First-principles data

Formula & Space group & System & Theory & ε(+/0) − E$_v$ [eV] & Donor ionization energy (+/0) [eV] & Acceptor ionization energy (0/-) [eV] & E$_c$ − ε(0/-) [eV] \\
\hline
InAl$_2$P$_3$ & Cc, monoclinic & In-site Co (Co$_{\mathrm{In}}$) & r2SCAN with HSE06 band edges & 0.31 & 2.01 & 0.75 & 1.57 \\